Computed values

The (100) surface of TiTaGe2Si2 (C2) (4.3 Å film) was studied in DFT-PBEsol, where its surface energy equals 1.65 J/m². Within WC, TiSiO₄(010) (#26) (15.3 Å film) (remark: doubtful: it includes the strain energy of another functional's geometry) is found to have a surface energy of 1.33 J/m².